- MnFeAs (P4/nmm), +1.5% biaxial strain in the (001) plane, other dimensions held: PET-OMat-S (machine-learned potential) E_strained − E_unstrained 3.830 meV per atom, mean in-plane stress (negative in compression) 2.992 GPa
- Ge4STe3 (Pm), +4.5% biaxial strain in the (010) plane: rev-vdW-DF2 (remark: doubtful) E_strained − E_unstrained 17.18 meV per atom
- Ag (R-3m), uniaxial strain ∥ [1-100]: +3%: EAM (force field) E_strained − E_unstrained 4.627 meV per atom, axial stress under uniaxial loading (tensile positive) 2.856 GPa
- ordered Ge2.5Si0.5N4 (F-43m), biaxial ε_∥ = -3%, (001) plane: PET-OMat-S (machine-learned potential) E_strained − E_unstrained 25.16 meV per atom, mean in-plane stress (negative in compression) -14.37 GPa
- AlInN4Sc2 (Cmmm), uniaxial strain ∥ [100]: +1%: MACE-MPA-0 (machine-learned potential) E_strained − E_unstrained 1.212 meV per atom, axial stress under uniaxial loading (tensile positive) 3.445 GPa
- LuSc2N3 (Immm), +0.8% uniaxial strain along [001]: r2SCAN meta-GGA E_strained − E_unstrained 0.791 meV per atom, axial stress under uniaxial loading (tensile positive) 3.028 GPa
- ordered Ge0.4Si0.6C (P3m1), biaxial ε_∥ = -1.5%, (0001) plane: PET-OMat-S (machine-learned potential) E_strained − E_unstrained 8.125 meV per atom, mean in-plane stress (negative in compression) -8.135 GPa
- Cu2GaInSe4 (I-4), +3% biaxial strain in (001), no Poisson relaxation: DFT (PBE) E_strained − E_unstrained 14.92 meV per atom, mean in-plane stress (negative in compression) 3.211 GPa
- C4Ta3Ti (Pmmm), uniaxial strain ∥ [010]: -1.5%: DFT-LDA E_strained − E_unstrained 6.170 meV per atom, axial stress under uniaxial loading (tensile positive) -12.37 GPa
- C2Ge3Si4Sn (Cm), +2% biaxial strain in (001), no Poisson relaxation: MACE-MPA-0 (machine-learned potential) E_strained − E_unstrained 7.923 meV per atom, mean in-plane stress (negative in compression) 3.349 GPa
- ErSi2 (P6/mmm), uniaxial strain ∥ [0001]: -2%: MACE-MPA-0 (machine-learned potential) E_strained − E_unstrained 2.984 meV per atom, axial stress under uniaxial loading (tensile positive) -2.543 GPa
- SSeTe2W2 (P3m1), biaxial ε_∥ = +1.5%, (0001) plane: DFT-LDA E_strained − E_unstrained 6.148 meV per atom, mean in-plane stress (negative in compression) 3.114 GPa
- GaIn2Sb3 (Cc), biaxial ε_∥ = -0.5%, (010) plane: PET-OMat-S+D3(BJ) (machine-learned potential) E_strained − E_unstrained 0.434 meV per atom, mean in-plane stress (negative in compression) -0.422 GPa
- Cs3Cu8Se6 (C2/m), biaxial ε_∥ = -0.5%, (001) plane: PET-OMat-S (machine-learned potential) E_strained − E_unstrained 0.292 meV per atom, mean in-plane stress (negative in compression) -0.404 GPa
- Cd3S2Se (Cm), biaxial ε_∥ = -1.5%, (100) plane: Stillinger-Weber (force field) E_strained − E_unstrained 4.398 meV per atom, mean in-plane stress (negative in compression) -1.855 GPa
- Ag4O4V (I-4), biaxial ε_∥ = +0.5%, (100) plane: DFT (PBE) E_strained − E_unstrained 0.162 meV per atom, mean in-plane stress (negative in compression) 0.370 GPa
- MgO6V2 (C2/m), uniaxial strain ∥ [100]: -1.6%: PET-MAD-S 1.6 (machine-learned potential) E_strained − E_unstrained 0.587 meV per atom, axial stress under uniaxial loading (tensile positive) -0.710 GPa
- Mo2SeTe7W2 (Pm), uniaxial strain ∥ [010]: -0.5%: rev-vdW-DF2 E_strained − E_unstrained 0.267 meV per atom, axial stress under uniaxial loading (tensile positive) -0.646 GPa
- AlGe2SbTe5 (P3m1), biaxial ε_∥ = -1%, (0001) plane: rev-vdW-DF2 E_strained − E_unstrained 1.545 meV per atom, mean in-plane stress (negative in compression) -0.879 GPa
- Ta2VSi6 (C222), +3% biaxial strain in the (001) plane, other dimensions held: SevenNet-l3i5 (machine-learned potential) E_strained − E_unstrained 28.23 meV per atom, mean in-plane stress (negative in compression) 9.769 GPa
- K5RbS6 (Amm2), biaxial ε_∥ = -4.5%, (100) plane: PET-MAD-S 1.6 (machine-learned potential) E_strained − E_unstrained 15.78 meV per atom, mean in-plane stress (negative in compression) -1.794 GPa
- In3GaTeSe3 (P3m1), -1% uniaxial strain along [0001]: PET-MAD-S 1.6+D3(BJ) (machine-learned potential) E_strained − E_unstrained 0.328 meV per atom, axial stress under uniaxial loading (tensile positive) -0.367 GPa
- O6PbSrTiZr (P4mm), uniaxial strain ∥ [001]: +3%: DFT (PBEsol) E_strained − E_unstrained 2.783 meV per atom, axial stress under uniaxial loading (tensile positive) 2.151 GPa
- MgO2Sn, isolated sheet, uniaxial strain of +1.5% parallel to the shortest primitive vector: r2SCAN meta-GGA E_strained − E_unstrained 0.945 meV per atom, uniaxial stress (tension positive) 0.545 N/m